Simulation summary

| formula | space group | theory | result |
|---|---|---|---|
| BaH₂S₂ | Cmc2₁, No. 36 | r2SCAN+rVV10 | lowest Γ-point optical vibrational wavenumber -119 cm^-1; highest optical phonon frequency for q → 0 including the nonanalytic term 2645 cm^-1 |
| SbOI | Pnma | r2SCAN+rVV10 | lowest Γ-point optical vibrational wavenumber 23 cm^-1; highest optical phonon frequency for q → 0 including the nonanalytic term 626 cm^-1 |
| NaGaCl₄ | I4̄, No. 82 | r2SCAN+rVV10 | lowest Γ-point optical vibrational wavenumber -40 cm^-1; highest optical phonon frequency for q → 0 including the nonanalytic term 395 cm^-1 |
| Na₃(BF₄)F₂ | I4̄, No. 82 | r2SCAN+rVV10 | lowest Γ-point optical vibrational wavenumber -22 cm^-1; highest optical phonon frequency for q → 0 including the nonanalytic term 1163 cm^-1 |
| Rb₂B₂Se₇ | C2/c, No. 15 | r2SCAN+rVV10 | lowest Γ-point optical vibrational wavenumber 28 cm^-1; highest optical phonon frequency for q → 0 including the nonanalytic term 663 cm^-1 |
| rutile TiO₂ | P4₂/mnm, No. 136 | r2SCAN+rVV10 | lowest Γ-point optical vibrational wavenumber 88 cm^-1; highest optical phonon frequency for q → 0 including the nonanalytic term 820 cm^-1 |
| LiAgTe | P4/nmm, No. 129 | r2SCAN+rVV10 | lowest Γ-point optical vibrational wavenumber 48 cm^-1; highest optical phonon frequency for q → 0 including the nonanalytic term 298 cm^-1 |
| SrSnP₂Se₆ | P2₁, No. 4 | r2SCAN+rVV10 | lowest Γ-point optical vibrational wavenumber 30 cm^-1; highest optical phonon frequency for q → 0 including the nonanalytic term 481 cm^-1; average frequency ω_avg of the polar lattice vibrations 54 cm^-1 |
| MgAl₂SiAs₄ | I4̄, No. 82 | r2SCAN+rVV10 | lowest Γ-point optical vibrational wavenumber 92 cm^-1; highest optical phonon frequency for q → 0 including the nonanalytic term 416 cm^-1 |
| TlBiCl₄ | P2/c, No. 13 | r2SCAN+rVV10 | lowest Γ-point optical vibrational wavenumber 29 cm^-1; highest optical phonon frequency for q → 0 including the nonanalytic term 289 cm^-1; average frequency ω_avg of the polar lattice vibrations 68 cm^-1 |
| CsLi₂BAs₂ | I4/mmm, No. 139 | r2SCAN+rVV10 | lowest Γ-point optical vibrational wavenumber 60 cm^-1; highest optical phonon frequency for q → 0 including the nonanalytic term 1049 cm^-1 |
| LaO(IO₃) | Pca2₁, No. 29 | r2SCAN+D4 | lowest Γ-point optical vibrational wavenumber 59 cm^-1; highest optical phonon frequency for q → 0 including the nonanalytic term 813 cm^-1; smallest principal static dielectric constant 11.37 |
| RbCl₃ | P6₃/mmc, No. 194 | r2SCAN+rVV10 | lowest Γ-point optical vibrational wavenumber -20 cm^-1; highest optical phonon frequency for q → 0 including the nonanalytic term 327 cm^-1 |
| Hg(SCN)₂ | C2/m, No. 12 | r2SCAN+rVV10 | lowest Γ-point optical vibrational wavenumber 31 cm^-1; highest optical phonon frequency for q → 0 including the nonanalytic term 2164 cm^-1 |
| K4Li3Be3(BF4)F12 | Cc | r2SCAN+rVV10 | lowest Γ-point optical vibrational wavenumber -5 cm^-1; highest optical phonon frequency for q → 0 including the nonanalytic term 1099 cm^-1 |
| SiNBr | Pca21 | r2SCAN+rVV10 | lowest Γ-point optical vibrational wavenumber 60 cm^-1 |